Simulation summary

Calculations on CsAlTe2 (C2/c) with r2SCAN meta-GGA yield a volume of 42.1 Å³ per atom. With r²SCAN+rVV10, we obtain for In₃Te₂ (P3̄m1) (ISPIN = 1) a volume of 31.8 Å³ per atom.